DFT results

Within GGA-PBEsol, a neutral O vacancy in BaSr2InO [P4/mmm] (30-atom cell) is found to have a density of states within about 0.4 eV of the Fermi energy of 0.724 states/eV per atom.
Within r2SCAN meta-GGA, a TiVC$_2$(11-20) slab [P6$_3$/mmc, No. 194] (7.4 Å thin film) is found to have a spin polarization P close to the Fermi level of 56.46 % and a largest atomic spin magnetic moment of 0.990 Bohr magnetons.
Within vdW-DF-cx, the neutral Sb$_{i}$ defect in ordered InAs$_{0.25}$Sb$_{0.75}$ [Pm, No. 6] (32 atoms per supercell) is found to have a calculated HOMO-LUMO gap of 0.000 eV.
Within GGA-PBEsol, a neutral Sn vacancy in Pt5Sn [Cmmm] (36-atom cell, Sn-rich) is found to have a defect formation energy of 2.4 eV.